Task: estimate the DFT-r2SCAN result for GeSi3 (R-3) (-0.5% uniaxial strain along [0001]).
Answer: mean lateral strain ε_lat 0.090 %

Task: estimate the HISS+SOC result for Mo2TaS2Se4 (P3m1).
Answer: computed band gap 0.00 eV